DFT results

| compound | case | theory | remark | log10 γ (reaction probability per gas-phase collision with the surface, no blocking by the layer, 300 °C) |
|---|---|---|---|---|
| bond-breaking step MoF6* → MoF5* + fluorine adatom on molybdenum (110) with a preadsorbed NH density of 5.3 nm⁻² | 1.12 nm² of surface per periodic cell | harmonic transition-state theory on optB88-vdW//rev-vdW-DF2 | the same calculation in rev-vdW-DF2 missed its lab check on clean surfaces' barriers; the layer rearranges into a higher form than its reference, and a lower one may exist; any barrier to entering the layer is left out; DFT didn't follow the whole path; the saddle is mainly another motion than the bond's breaking; may be too fast, as any rise to the separated fragments isn't counted | 0.0 |
| the reaction chd* → cyclo[CH2CHCHCHCHCH]* + H* on Ru(0001) precovered with 1.9 (EtCp) per nm² | 1.59 nm² cell, chd: 1,3-cyclohexadiene | harmonic transition-state theory on r2SCAN+rVV10//rev-vdW-DF2 | the same calculation in rev-vdW-DF2 missed its lab check on clean surfaces' barriers; any barrier to entering the layer is left out; may be too fast, as any rise to the separated fragments isn't counted | 0.0 |
| elementary step Si2H6_ad → 2 SiH3_ad on Rh(111) with a Cl precoverage of 6.0 × 10¹⁴ atoms/cm² | 1.01 nm² of surface per periodic cell | harmonic transition-state theory on rev-vdW-DF2 | this method missed its lab check on clean surfaces' barriers; the path may rise further; only an estimate, as no saddle converged; further bonds break past the saddle | -0.6 |